- PmAl3 [P6_3/mmc]: r²SCAN volumetric mass density 4.53 g cm⁻³, energy above the convex hull of competing phases -36 meV atom⁻¹, DOS at the Fermi level 0.31 per eV per atom
- AlSiCN [Pmc2_1], carriers: holes: HSE (remark: or more) largest principal hole effective mass (HSE06) 50 mₑ